ωB97M-V/SMD//B3LYP-D4 run on first intermediate in the aqueous cleavage of the Si-Si bond of SiH(NH2)2-SiH3 (a cluster model of silicon-rich nitride) by F⁻, 3 further explicit waters, etchant at 1 mol/L, associative path; at this point: adduct finished: Wiberg bond index of the Si–Si bond to the leaving group = 0.88, intrinsic atomic orbital partial charge on the central silicon atom = 1.19 e, intrinsic atomic orbital (IAO) charge of the departing silicon = 0.27 e, bond order (Wiberg) of the new Si–F linkage = 0.35
RPBE on r2SCAN geometries run on vanadium aluminum carbide (V2AlC) (P6_3/mmc), vacancy-mediated Mo diffusion, on the Al sublattice, in a pair with one Al vacancy (remark: the same calculation in r2SCAN missed its lab check; diffusion in real samples may be far faster) finished: Q with thermal equilibrium vacancies (relative to bulk Al) = 3.87 eV
r2SCAN + Landauer transport run on Co-decorated Σ3(112)/[1-10] STGB in fcc-Cu, sitting substitutionally on Cu positions, solute excess counted as 1.6 solute atoms per nm² (remark: this method missed its lab check on pure metals' clean boundaries; the solute hardly binds there; the solute's site lies off the boundary plane; the functionals differ widely on the added resistance; what a magnetic solute adds depends strongly on the functional; may not be converged) finished: Δγ_GB (specific resistance change from the clean GB) = 0.029 fΩ m², Sharvin-corrected specific resistance = 0.134 fΩ m², average reflection probability R = 13.1 %, area-normalised Landauer conductance, G/A = 0.9785 ×10¹⁵ S/m²
DD-PBE0 on HSE06 geometries run on 4H-silicon carbide (P6_3mc), Be on the Si site (BeSi), 4H polytype, charge -1, spin 1/2, on the hexagonal site of Si, about Cs symmetry, nucleus: C with 4 Si at 1.89 to 1.90 Å, 2.95 Å from the atom with the most spin, mean of 2 alike finished: ¹³C isotropic hyperfine parameter a_iso = 11.2 MHz, ¹³C anisotropic hyperfine parameter b (A∥ = a + 2b) = 5.68 MHz, integrated spin magnetization in the atom's Voronoi volume = 0.050 electrons
TASK run on interstitial H near the interface of SiO2 on Si(111), 2.0 Å into the amorphous SiO2 from interface 1, bonded to 1 O at charge +1, bonded to 1 Si at charge -1 (remark: one site in one model; one charge is only metastable; its rebonding leaves an atom further out short of a bond; the defect moves or rebonds away from this site; its depth differs with its charge; the same calculation in HSE06 missed its lab check) finished: (0/-1) charge transition level above the Si VBM = 1.24 eV
LAK on r2SCAN geometries run on P-4m2 phase of InAlP2 with silicon substituted for 6.25% of its indium atoms (6.8×10²⁰ dopants per cm³), ordered alloy supercell, periodic charge-neutral doping, pristine r2SCAN lattice constants, SOC not included (remark: the same calculation in HSE06 missed its lab check) finished: conductivity effective mass along c (pristine host, rigid-band model, same electron density) = 0.363 mₑ, optical effective mass for E ⊥ c (pure host, rigid bands, equal electron count) = 0.534 mₑ
rev-vdW-DF2 run on CH3CH(CH3)NH* → CH3CH(CH3)N* + H* on the Al-terminated NiAl(100) surface (remark: this method missed its lab check) finished: activation energy from the adsorbed reactant = 1.20 eV
DD-r2SCAN run on θ-alumina, Ga on the Al site paired with Hf on the Al site (GaAl–HfAl), most stable geometry for each charge state (remark: its two charges lie on unlike sites or axes; not checked against measurements) finished: (+/−) level relative to the valence band maximum = 6.69 eV, pressure dependence of the (+1/-1) level above E_V, d(E_T − E_V)/dP = 0 meV/GPa, ∂(E_CBM − ε(+1/-1))/∂P = 45 meV/GPa
r2SCAN+rVV10 run on clean (110) surface of tungsten, N atom (in C12H30MoN4; bonded to 2 C and Mo, and to W of the surface) of reacted Mo(NtBu)2(NMe2)2 (split into C10H24MoN3 (on W) and C2H6N (on W)), adsorption density 0.67 nm⁻² (remark: other products may be lower) finished: internuclear distance of the nitrogen-carbon bond = 1.46 Å, internuclear distance of the nitrogen-molybdenum bond = 2.59 Å, nitrogen–tungsten bond distance to the surface = 2.13 Å, z − z(top heavy atom of the adsorbate-free surface) = 2.3 Å
transition-state theory on RPBE run on a single Ru adatom on Ni(111) under 1.5% of biaxial tension (remark: not checked against measurements; only a scale, as the barrier is under 3 kT) finished: site-to-site jump frequency per path along the easiest direction at 100 °C = 1.4e+11 s⁻¹, site-to-site jump frequency per path along the easiest direction at 250 °C = 3.1e+11 s⁻¹, site-to-site jump frequency per path along the easiest direction at 400 °C = 4.8e+11 s⁻¹
hybrid DFT (HSE06) run on boron nitride (BN) (F-43m), S–vacancy pair moving on the N sublattice, path: the lowest for long-range travel, charge +2 (remark: the pair may not be bound; not checked against measurements) finished: lowest eigenvalue of the saddle-point elastic dipole tensor relative to the orientation-averaged ground state (positive for lattice expansion) = -11.8 eV, intermediate principal value of the saddle-point elastic dipole tensor relative to the orientation-averaged ground state (positive = expansive) = 0.7 eV, max. principal value of the migration dipole tensor, transition state minus orientational average of the ground state (> 0 for expansion) = 36.1 eV
rev-vdW-DF2 run on Ir(Me-amd)(CO)2 adsorbed on Ir(111) precovered with 6.2 CH3 per nm², 1.61 nm² cell, Me-amd: N,N'-dimethylacetamidinate finished: longest C-O bond length in the adsorbate = 1.19 Å
LAK on r2SCAN geometries run on InN (P63mc) with Sn on 2.78% of the In sites (8.9×10²⁰ cm⁻³), periodic array of neutral dopants, at the undoped r2SCAN lattice, no spin-orbit coupling (remark: the same calculation in HSE06 missed its lab check) finished: computed doping-induced band gap change between the host-like band edges = -0.046 eV
DFT (PBEsol) run on α-cristobalite SiO2(101) surface with 4.9 single silanol groups per nm², band of the O-H stretch of weakly hydrogen-bonded OH bonded to Si (3 modes per cell) at the reacting site after the step O-SiMe3* + WF6 → O-WF5* + SiMe3F (earlier: SiMe3(NMe2) binds at O-H and loses NMe2 as HNMe2), in-plane cell area of 1.6 nm² (remark: not checked against measurements; the product may have lower forms; rough, from few k-points) finished: absolute IR intensity A per cell (E ∥ surface, both directions summed) = 1200 km/mol
r2SCAN+rVV10 run on initially bare GaAs(110), after adsorbing 6.7 HCl per nm², 1.35 nm² cell (remark: a rebuilt layer, which a real surface needn't reach; from a provisional projection) finished: average ICOHP of the intact Ga–As back bonds before surface modification (lifted surface Ga bonded to 1 added Cl) = -5.55 eV, mean ICOHP after surface treatment for the intact gallium–arsenic back bonds of a lifted surface Ga attached to 1 added Cl = -4.79 eV
hybrid DFT (HSE06) run on wurtzite GaN (P63mc), Re on Ga's site, charge +2, spin 1, about C3v symmetry, nucleus: Ga with 4 N at 1.92 to 2.02 Å, 3.25 Å from the atom with the most spin, mean of 6 alike (remark: the isotropic part lacks core polarization) finished: ⁶⁹Ga principal hyperfine coupling constant (smallest in magnitude) = 33.4 MHz, intermediate-magnitude principal value of the ⁶⁹Ga hyperfine tensor = 33.4 MHz, gallium-69 hyperfine parameter along the principal axis of strongest coupling = 43.3 MHz
DFT (PBEsol) run on wurtzite-structure GaN containing 25 at.% strontium and 25 at.% titanium relative to total cations, zero external stress, random alloy modelled by one Ga24Sr12Ti12N48 SQS, no domain walls (remark: not checked against measurements) finished: piezoelectric tensor component e33 = 1.22 C/m2, piezoelectric tensor component e31 = -0.34 C/m2, piezoelectric tensor component e15 = -0.27 C/m2, effective piezoelectric stress coefficient e31,f of a clamped film = -0.95 C/m2
HSE06 on r2SCAN geometries run on amorphous In-Ga-O with In:Ga = 3:1, In atom (bonded to 6 O; 3.29 Å from the defect) at interstitial H (charge -1; as H on metal; nearest metals In at 1.8 Å, Ga at 2.1 Å, In at 2.7 Å, In at 2.9 Å and In at 3.3 Å) (remark: such values missed their lab check, which had only other elements; a learned potential made the glass; usually not the lowest form at this charge) finished: ¹¹⁵In nuclear quadrupole coupling constant (C_Q) = -196 MHz
LAK on r2SCAN geometries run on amorphous InGaZnO_x (In/Ga/Zn molar ratio 2/3/1), Ga atom (bonded to 4 O; to 5 O without the defect; 3.78 Å from the defect) at interstitial H (charge -1; as a hydroxyl; nearest metals Ga at 2.3 Å, Zn at 2.5 Å, In at 2.6 Å, Ga at 3.1 Å and In at 3.1 Å) (remark: such values missed their lab check; a learned potential made the glass; metals trap two of the electrons, and in HSE06 such forms are almost never as stable as charge +1; includes a lasting rearrangement of the glass) finished: ⁷¹Ga quadrupolar coupling constant C_Q = 19.7 MHz
DD-RSH-CAM run on luzonite-type AlAs4Ga3, Ti on the Ga site (TiGa), alloy with an ordered atomic arrangement (remark: this method missed its lab check) finished: maximum stable charge state, q_max = 1 e, lowest stable charge state = -1 e
DFT (PBEsol) run on aluminum (Al) (Fm-3m), randomly distributed substitutional Cu on Al sites, c = 5.8/100 per lattice site finished: mass density = 3.05 g/cm³, ΔV/V_0 vs. the defect-free crystal with equal site count (uncertainty ≥ 0.5 percentage points) = -2.2 %
ωB97M-V with measured sublimation enthalpies and rev-vdW-DF2's formation energy of the solid run on reaction 1/3 Ru3(CO)12(g) + Al(CH3)3(g) → RuAl(s) + 3/2 C2H6(g) + 4 CO(g) (remark: this method missed its lab check) finished: heat of reaction at 298 K (ΔH) = -0.49 eV
ωB97M(2) with measured sublimation enthalpies run on the reaction RhCp(CO)2(g) + 11/8 O2(g) → Rh(s) + 3/4 CpH(g) + 5/4 CO2(g) + 2 CO(g) + 1/4 H2O(g) (remark: the same calculation in ωB97M-V missed its lab check) finished: heat of reaction at 298 K (ΔH) = -4.95 eV
DD-r2SCAN run on wurtzite AlN (P63mc), Hf on Al's site, net spin 0 μB at charge +1 and 1 μB at charge 0 finished: mass-weighted atomic displacement between the relaxed +1 and 0 charge states = 2.20 amu^½ Å, maximum ionic displacement between the +1 and 0 charge states = 0.13 Å